{"formula": "orthorhombic KLi2AuO2", "sg": "Ama2", "xc": "DFT-PBE", "relative energy vs. I4mm ordering [meV/atom]": 160.0, "hole conductivity effective mass (directional harmonic mean) [m0]": 0.789}